| Formula | Symmetry | System | Theory | Remark | Result |
|---|---|---|---|---|---|
| beta-Ga2O3 | C2/m | H on O's site, threefold (two tetrahedral Ga neighbors) O site, charge +1, no free-carrier scattering, 1e20 defects/cm³, averaged over directions | PBEsol (partly with r²SCAN force constants) + T-matrix and Boltzmann transport | the same calculation in r2SCAN missed its lab check on dopants that give free carriers; the defect's scattering is probably a little low | lattice thermal conductivity κ_L at 300 K including only the force-constant perturbation of the defect 15.2 W/m-K |
| 3C-SiC | F-43m | Ga on C's site, charge +2, 3 unpaired electrons, no free-carrier scattering, 1e20 defects/cm³ | PBEsol (partly with r²SCAN force constants) + T-matrix and Boltzmann transport | the same calculation in r2SCAN missed its lab check on dopants that give free carriers; the defect's scattering is probably a little low; leaves out scattering by the defect's spin or reorientation; may not be converged in the phonon mesh; from a small supercell, whose images affect the defect strongly | lattice thermal conductivity κ_L at 300 K including only the force-constant perturbation of the defect 244 W/m-K |
| cubic BAs | F-43m | interstitial H, charge -1, no free-carrier scattering | r²SCAN + T-matrix and Boltzmann transport | this method missed its lab check on dopants that give free carriers | phonon thermal conductivity at 300 K and a defect density of 1 × 10¹⁷ cm⁻³ 1430 W/m-K; κ_ph (T = 300 K, n_def = 1 × 10¹⁸ cm⁻³) 1290 W/m-K; phononic thermal conductivity at 300 K with 1 × 10¹⁹ defects per cubic centimetre 685 W/m-K; k_ph (300 K, defect conc. 1e20 cm⁻³) 197 W/m-K; phonon thermal conductivity at 300 K and a defect density of 1 × 10²¹ cm⁻³ 71.3 W/m-K |
| wurtzite GaN | - | substitutional oxygen impurity at the nitrogen site, q = +1, without phonon-carrier scattering, orientational average | r²SCAN + T-matrix and Boltzmann transport | this method missed its lab check on dopants that give free carriers; the defect's scattering is probably a little low | phonon thermal conductivity at 300 K and a defect density of 1 × 10¹⁷ cm⁻³ 240 W/m-K; κ_ph (T = 300 K, n_def = 1 × 10¹⁸ cm⁻³) 240 W/m-K; phononic thermal conductivity at 300 K with 1 × 10¹⁹ defects per cubic centimetre 234 W/m-K; k_ph (300 K, defect conc. 1e20 cm⁻³) 197 W/m-K; phonon thermal conductivity at 300 K and a defect density of 1 × 10²¹ cm⁻³ 117 W/m-K |